Simulation summary

orthorhombic ZnPt₂In [Pmm2, No. 25] | PBEsol | volume: 15.8 Å³/atom
hexagonal LaRh₂Zn₃ [P6/mmm, No. 191], ε_[11̄00] = +1%, uniaxial | HISS | density of states within about 0.2 eV of the Fermi level: 0.478 states/eV per atom | energy relative to the unstrained cell: 0.330 meV/atom | uniaxial stress, positive in tension: 0.691 GPa
Co2Si2Ge [P-3m1] | r2SCAN | resistivity at 300 K: 36.6 μΩ cm
tetragonal SnCdSeTe [P4mm, No. 99] | PBEsol | transverse speed of sound in a polycrystal: 1.668 km/s | elastic Debye temperature: 185.5 K